First-principles data

Q: What does DD-r²SCANH with spin-orbit coupling give for Lu2B4O8(C2O4) (P-1)?
A: The calculated electronic band gap is 7.11 eV.

Task: estimate the PBE result for Pt5Ga3 (Cmmm).
Answer: G-modulus 45 GPa and E 126 GPa

Task: estimate the r²SCAN result for CuMnO(SO4) (C2/c).
Answer: ρ 4.17 g/cm3, E_hull (compound itself excluded from the hull) 79 meV/atom, cohesive energy 4.44 eV per atom and density of states at the Fermi level 0.21 per eV per atom

Task: estimate the PBE result for HoRuB2 (Pnma) (remark: 4f moments left out).
Answer: net spin moment 0.00 Bohr magnetons per atom